First-principles data

## amorphous multicomponent oxide with In, Ga and Zn cations in a mole ratio of 1:2:1, O atom (bonded to 4 In; 2.87 Å from the defect) at an O vacancy (charge 0; the missing O was bonded to 2 In, 1 Ga and 1 Zn; nearest metals Zn at 1.7 Å, In at 2.1 Å, In at 2.1 Å, Ga at 2.5 Å and In at 3.3 Å)
r2SCAN meta-GGA results
remark: not checked against measurements; a learned potential made the glass; with the core hole its sign may differ
O 1s binding energy shift in the initial-state approximation, relative to the O mean in the pristine film: 0.11 eV
defect-induced initial-state shift in the O 1s binding energy of the same atom: 0.10 eV

## a single In adatom at a B step (with a triangular microfacet) of Zn(0001)
r2SCAN+rVV10 results
nearest-neighbor Zn distance at the step foot: 2.88 angstrom
net Bader charge at the bottom of the step: 0.24 e
size of the Hirshfeld local spin moment at the step foot: 0.00 μB

## Al (aluminium) in No. 225, adsorbed C* on the (111) facet, unreconstructed, with the B step (close-packed, with a triangular microfacet), on the vicinal (332) surface with terraces 13.1 Å wide, one C per 8.5 Å of step, with C in the terrace's middle, bonded to 3 Al of the terrace and 1 Al beneath the surface
DFT (PBEsol) results
remark: converged only to about 0.04 eV
work-function shift Δφ with respect to the clean surface: -0.04 eV

## SiHI3* → SiI3* + H* on Co/Si-terminated CoSi2(110)
RPBE//rev-vdW-DF2 results
remark: not checked against measurements
ΔE_r (each adsorbed species calculated separately): -1.02 eV

## aqueous species Y(NO3)(OH)(H2O)5⁺, distorted dodecahedral, singlet, ligand bound by 2 O; ligand, in any protonation state: nitrate
ωB97M-V/SMD//B3LYP-D4 with no outer waters results
E_HOMO: -10.539 eV
LUMO level (possibly a diffuse orbital): 0.436 eV
Gibbs energy of solvation in a continuum solvent: -413.8 kJ/mol
electric dipole moment μ (centre-of-mass origin): 8.96 D

## a-In-Zn-O (cation ratio In:Zn = 2:1), In atom (bonded to 5 O; 3.91 Å from the defect) at two interstitial H from a split H2 (charge 0; as one H on metal and a hydroxyl; the metals nearest to either H are Zn at 1.7 Å, In at 2.1 Å, In at 2.6 Å, In at 2.8 Å and In at 2.9 Å)
r2SCAN meta-GGA results
remark: not checked against measurements; a learned potential made the glass; with the core hole its sign may differ
In 1s binding energy shift in the initial-state approximation, relative to the In mean in the pristine film: 0.43 eV
defect-induced initial-state shift in the In 1s binding energy of the same atom: 0.12 eV

## bond-breaking step H2O* → OH* + hydrogen adatom on molybdenum (321) with a preadsorbed CO density of 9.0 nm⁻², periodic surface cell of 1.11 square nanometres
harmonic transition-state theory on rev-vdW-DF2 results
remark: this method missed its lab check on clean surfaces' barriers; the layer rearranges into a higher form than its reference, and a lower one may exist; the layer has a lower arrangement that the search missed; the search may have missed a lower arrangement of the layer
log10 of the rate constant of the forward reaction in s⁻¹ at 200 °C: 4.0
log10 of the rate constant of the forward reaction in s⁻¹ at 300 °C: 5.6
log10 of the rate constant of the forward reaction in s⁻¹ at 400 °C: 6.8

## Nb (columbium), Ti–vacancy pair moving on the Nb sublattice, path: the lowest for long-range travel
r2SCAN meta-GGA results
remark: an unconfirmed saddle
migration barrier: 0.49 eV

## gaseous Zr(NHMe)(NMe2)3, name: tris(dimethylamido)(methylamido)zirconium
G0W0@ωB97X-D3(BJ)//ωB97X-D3(BJ) results
remark: not checked against measurements
vertical ionization energy from occupied level 1 (counted from the HOMO, degenerate levels as one): 7.7 eV
vertical ionization energy from occupied level 2 (counted from the HOMO, degenerate levels as one): 8.0 eV
vertical ionization energy from occupied level 3 (counted from the HOMO, degenerate levels as one): 8.3 eV
vertical ionization energy from occupied level 4 (counted from the HOMO, degenerate levels as one): 8.6 eV
vertical ionization energy from occupied level 5 (counted from the HOMO, degenerate levels as one): 10.8 eV
vertical ionization energy from occupied level 6 (counted from the HOMO, degenerate levels as one): 11.2 eV

## HI adsorbed on Si-terminated Mo3Si(110) precovered with 6.7 I per nm², 1.35 nm² cell
rev-vdW-DF2 results
I-H bond length of the adsorbed species: 1.66 angstrom

## perovskite-phase BaZrO3 with 1 nitrogen and 1 fluorine co-substituted for oxygen in every 8 formula units, lowest-energy ordering among those sampled, stress-free, SG Pmm2, pseudocubic lattice parameters a ≤ b ≤ c, single domain at 0 K under clamped (fixed-strain) conditions
DFT-LDA results
remark: not checked against measurements; its symmetry isn't settled
c-axis relative permittivity between −1 and +1 MV/cm: 48.5
polarization change ΔP along c under an applied field of 1 MV/cm: 4.21 μC cm⁻²
energy storage density at 1 MV/cm along c: 2.09 J/cm³

## monolayer SnS2 on a polar monolayer of α-In2Se3-type Al2Se3, 1×1 on 1×1 cells, the polar layer strained to fit, the polar layer's dipole away from SnS2, which lies on its sixfold side
rev-vdW-DF2 with spin-orbit coupling results
remark: not checked against measurements
E_VBM(SnS2) − E_VBM(polar layer): -0.510 eV
E_VBM(SnS2) − E_vac(below the polar layer): -5.046 eV
conduction band offset of SnS2 relative to the polar layer: -0.457 eV
conduction band minimum of SnS2 relative to the vacuum level below the polar layer: -3.550 eV

## a-Ga-Zn-O (cation ratio Ga:Zn = 1:2), O atom (neighbours Ga at 1.86 Å (which has 4 O), Zn at 2.01 Å (4 O), Zn at 2.01 Å (4 O), Zn at 2.18 Å (4 O); 2.73 Å from the defect) at an O vacancy (charge +2; the missing O was bonded to 4 Zn; nearest metals Zn at 2.1 Å, Zn at 2.4 Å, Zn at 2.5 Å, Zn at 2.9 Å and Ga at 3.0 Å), 1 eV line broadening, absolute energy scale set by the measured peak of ZnO
r2SCAN with a full core hole results
remark: not checked against measurements; a learned potential made the glass; includes a lasting rearrangement of the glass
peak absorption cross section at the oxygen K edge (1st peak out of 3): 0.99 Mb
O K-edge XAS peak cross-section (peak 2 of 3): 1.15 Mb
photoabsorption cross-section σ at the 3rd of 3 O K-edge peaks: 0.36 Mb

## tetragonal (P42/nmc) ZrO2 with Mg on 6.25% of the cation sites and compensating vacancies on 3.12% of the O sites, clamped to the polar phase's (001) plane at -2% biaxial strain, in its own lowest orientation, one quasi-random Zr30Mg2O62 cell
DFT (PBEsol) results
remark: the same calculation in r2SCAN+rVV10 missed its lab check
energy with respect to the monoclinic-phase film: 13.3 meV per formula unit

## amorphous Ga2O3 (a-Ga2O3), Ga atom (bonded to 5 O at 1.88 to 1.97 Å), quenched, defect-free, sample ID 5
HSE06 on r2SCAN geometries results
remark: such values missed their lab check; a learned potential made the glass
⁷¹Ga QCC (C_Q): 14.6 MHz

## the gas-phase protolysis WH2Cp2 + (CH3)3CNH2 → WH((CH3)3CNH)Cp2 + H2
ωB97X-D3(BJ) results
entropy change from separated reactants to the transition state on the singlet potential energy surface at 298 K and 1 bar: -180.5 J/(mol K)
zero-point vibrational energy contribution to the enthalpy of activation from separated reactants along the singlet path: -3.8 kJ/mol

## C hopping along the coincidence-site interface of Cu(111) with Si-terminated cubic 3C-SiC(111), 13:9 coincidence cell, rotation angle 13.9°, SiC strained by -1.4% and -1.4%
RPBE results
remark: the same calculation in r2SCAN missed its lab check; an idealized interface
energy of the segregated solute minus that at its most stable site in bulk Cu: -0.43 eV

## β-trisilicon tetranitride in No. 176, vacancy-Ti pair (V(N)–Ti(Si)), 3-fold Si-coordinated N site, mean distance 1.74 Å, total magnetic moment 0 μB for q = -1 and 1 μB for q = -2, metastable configuration for q = -1
r2SCAN meta-GGA results
remark: such energies were too low in their lab check
photon energy of vertical emission on electron capture at charge -1, if radiative: 1.15 eV
vertical photoionisation energy for electron release from charge state -2: 2.35 eV
vertical optical emission energy, defect to valence band, charge -2 before capture: 2.64 eV
Franck-Condon photoionization energy for hole release from charge -1: 3.84 eV

## a-Ga-Zn-O (cation ratio Ga:Zn = 5:1), O atom (bonded to 3 Ga; 2.73 Å from the defect) (the higher in shift of 2 such) at an O vacancy with one H 2.9 Å away (charge -1; as H on metal; the missing O was bonded to 3 Ga; the metals nearest to the vacant site are Ga at 1.5 Å, Ga at 1.6 Å, Ga at 2.1 Å, Ga at 3.1 Å and Ga at 3.5 Å)
r2SCAN meta-GGA results
remark: not checked against measurements; a learned potential made the glass; metals trap two of the electrons; without the cell's charged background, about 0.2 eV higher per unit of positive charge; with the core hole its sign may differ
O 1s binding energy shift in the initial-state approximation, relative to the O mean in the pristine film: 0.04 eV
defect-induced initial-state shift in the O 1s binding energy of the same atom: -0.19 eV

## ZrO2, tetragonal, S.G. P42/nmc, cation sites 3.12% Sr and 3.12% W, zero stress, one Zr30SrWO64 special quasirandom structure (SQS)
HSE06 on r2SCAN+rVV10 geometries results
remark: not checked against measurements
highest occupied energy level vs. that of the polar Pca2_1 polymorph, aligned on the anions: -0.16 eV
ΔE_CBM vs polar Pca21 phase (anion alignment): 0.30 eV

## bare θ-TaN(0001), ending in Ta, surface Ta atom (bonded to 3 N, and to 2 C and O of the adsorbate; level with the adsorbate-free surface's top heavy atom; one of 2 alike) beside reacted hexafluoroacetylacetone (enol) (split into C5HF6O2 (on Ta) and H (on Ta)), surface coverage 1.12 nm⁻²
r2SCAN on r2SCAN+rVV10 geometries results
remark: the surface is metastable, as it has a lower form; other products may be lower
Bader charge on Ta in the ground state: 1.23 e
Bader charge on Ta in the core-hole state, including the charge of the hole: 0.64 e

## CH2CHCH2 loss from Ir(CH2CHCH2)3* to give Ir(CH2CHCH2)2* and CH2CHCH2* on Ir(111) with a pre-existing adlayer of 1.9 CH2CHCH2 per nm², periodic surface cell of 1.61 square nanometres
RPBE//rev-vdW-DF2 results
remark: any barrier to entering the layer is left out
transition-state energy relative to the gas-phase reactant: 1.43 eV

## luzonite Ga3AlAs4 in P-43m, P on Ga's site, an ordered alloy
HSE06 hybrid DFT results
ε(2+/+) − E_v: 0.75 eV
E_c − ε(2+/+): 0.92 eV
ε(+/0) − E_v: 1.07 eV
E_c − ε(+/0): 0.60 eV

## H-terminated Ge(100)-(2×1) (one H per dimer atom), gain peak (mostly the N-C stretch of CH2 bonded to C and N; the lower in wavenumber of 2 such) in the infrared difference spectrum (after less before, reacting groups only, field normal to the surface, 20 cm-1 line width) of the step Ge-H* + Hf(NEtMe)4 → Ge-Hf(NEtMe)3* + HNEtMe, slab model with a cell area of 1.3 nm²
r2SCAN+rVV10 results
remark: the product may have lower forms
harmonic frequency: 1175 cm-1

## bare a-InGaZnO4 surface, C atom (bonded to H and 2 C; one of 3 alike) of adsorbed InCp (with a ligand detached from its metal), surface coverage 0.86 nm⁻²
r2SCAN on r2SCAN+rVV10 geometries results
remark: one small patch, and a learned potential made the glass; partly dissociated, with a bond stretched by over 18%
Bader charge on C in the ground state: -0.10 e
Bader charge on C in the core-hole state, including the charge of the hole: -1.24 e
Bader electrons gained by the adsorbate upon core-hole creation (overestimates the charge transfer): 0.24
full span of initial-state C 1s XPS shifts within the set of like atoms (highest − lowest): 0.24 eV

## amorphous HfO2 with 6.7 F per nm², ligand transfer F* + SiCl(CH3)3 → Cl* + SiF(CH3)3, which hands Cl to a top Hf atom (originally bonded to 5 F and 1 O), 1.19 nm² cell
r2SCAN+rVV10 results
remark: one patch of a glass that a learned potential made; the surface is metastable, as it has a lower form
Cl-Hf distance of the newly formed bond in the product: 2.35 angstrom

## α-Al2O3 in R-3c, interstitial Ag, net spin 2 μB at charge +3 and 1 μB at charge +2
r2SCAN meta-GGA results
remark: the same atoms are lower as another defect; this method missed its lab check
ε(3+/2+) − E_v: 0.49 eV
E_c − ε(3+/2+): 6.66 eV

## tetragonal barium metatitanate in No. 99, Ba-site Be (Be(Ba))
r2SCAN meta-GGA results
remark: the perfect host is probably unstable at 0 K; this charge state isn't settled
nearest-neighbour Be–O distance, charge state +2: 1.53 angstrom
beryllium displacement from the lattice site in the +2 charge state: 1.46 angstrom
nearest-neighbour Be–O distance, charge state 0: 1.72 angstrom
beryllium displacement from the lattice site in the 0 charge state: 1.57 angstrom

## TiSi2 (titanium disilicide) in No. 63, vacancy-assisted Mn migration, Ti-site substitution plus Ti vacancy, a < c < b cell convention
r2SCAN meta-GGA results
remark: this method missed its lab check; an upper bound
activation energy of diffusion at a fixed vacancy concentration: 4.65 eV

## β-carborundum, Si-site Pt (Pt(Si)), total magnetization (μB): 2 for q = 0, 3 for q = -1
DD-r2SCAN results
remark: the spin is unsure; such values missed their lab check
photon energy of vertical emission on electron capture at charge 0, if radiative: 0.45 eV
vertical photoionisation energy for electron release from charge state -1: 1.03 eV
vertical optical emission energy, defect to valence band, charge -1 before capture: 1.57 eV
Franck-Condon photoionization energy for hole release from charge 0: 2.15 eV

## Mn/Ru(0001) (single adatom, B step, triangular microfacet)
transition-state theory on PBEsol results
remark: the same calculation in r2SCAN+rVV10 missed its lab check on barriers; the search for paths was incomplete; a saddle lies slightly off the traced path; the prefactor is assumed, and may be tenfold off
per-path rate constant for interlayer exchange down the step at 25 °C: 0.0014 s⁻¹
per-path rate constant for interlayer exchange down the step at 100 °C: 1.6 s⁻¹
per-path rate constant for interlayer exchange down the step at 250 °C: 5100 s⁻¹
per-path rate constant for interlayer exchange down the step at 400 °C: 440000 s⁻¹

## Si (elemental silicon), complex of vanadium in an interstitial position and an Au substitutional, charge -1, spin 3/2, about C3v symmetry, nucleus: Si with 4 Si at 2.32 to 2.43 Å and 1 V at 2.49 Å, 2.49 Å from the atom with the most spin, mean of 3 alike
HSE06 hybrid DFT results
remark: sensitive to the k-mesh; the isotropic part lacks core polarization
²⁹Si Fermi contact term: 17.8 MHz
anisotropic ²⁹Si hyperfine constant b (A∥ = a + 2b): 0.73 MHz